Calculated properties

DFT-HSE06 run on Nb3Ta3CN2 in P3m1 finished: density of states within about 0.2 eV of the Fermi energy = 0.329 states/eV per atom
DFT-r2SCAN run on Zn2Mg2SeTe3 in P-4m2 finished: hole eff. mass (directional harmonic avg.) = 0.378 m0
HISS run on D022 vanadium trialuminide in I4/mmm, +1% biaxial strain in the (110) plane, other dimensions held finished: lowest q = 0 optical phonon frequency ν_opt (minus sign if imaginary) = 227.7 1/cm
DFT-r2SCAN run on AgPdMg4 in P4/mmm finished: D_calc = 4.628 g/cm³, mean nearest-neighbor separation = 2.787 angstrom
SCAN+rVV10 run on CdSr2B2O6 in C2/m finished: computed Eg = 3.75 eV
DFT-r2SCAN run on HfZnAg2Te4 in I-42m finished: ΔEf = -0.42 eV atom⁻¹
DFT-r2SCAN run on infinite-layer FeCaO2 in P4/mmm finished: density of states within about 0.2 eV of the Fermi energy = 0.294 states/eV per atom, average electron speed at the Fermi level = 3.754 10⁵ m/s, degree of spin polarisation around EF = -65.30 %, maximum spin magnetic moment on a single atom = 3.238 Bohr magnetons
DFT-r2SCAN run on LiMgRhH6 in F-43m finished: hole eff. mass (directional harmonic avg.) = 0.626 m0
DFT-PBEsol run on GaInCd3MgCa6 in I4mm finished: volume per atom = 26.8 A^3/atom
OFR2 run on ZnTa in P4/mmm finished: density of states within about 0.2 eV of the Fermi energy = 0.392 states/eV per atom, average electron speed at the Fermi level = 6.805 10⁵ m/s
DFT-PBEsol run on NiZr3 in P4/mmm finished: density of states within about 0.2 eV of the Fermi energy = 0.767 states/eV per atom, average electron speed at the Fermi level = 3.505 10⁵ m/s, polycrystalline shear modulus in the Voigt-Reuss-Hill approximation = 46.77 GPa, VRH-averaged elastic modulus E = 124.2 GPa, elastic modulus C11 = 200.4 GPa, elastic modulus C12 = 73.83 GPa
DFT-HSE06 run on KLa2NbO6 in C2/m finished: computed minimum direct energy gap = 5.319 eV